Computed values

At the r2SCAN with HSE06's shift level, Si0.87Ca0.13O0.478N0.928 glass (remark: a learned potential made the glass) shows a calculated band gap energy by the Tauc method of 4.90 eV and a n at 633 nm of 1.854.
According to r2SCAN with HSE06's shift, amorphous Hf53Al38Ta9 oxide (remark: a learned potential made the glass) has a calculated band gap energy by the Tauc method of 5.20 eV and a n at 633 nm of 1.955.
According to r2SCAN with HSE06's shift, 46B2O3·54CaO glass (remark: a learned potential made the glass) has a calculated band gap energy by the Tauc method of 6.87 eV and a n at 633 nm of 1.627.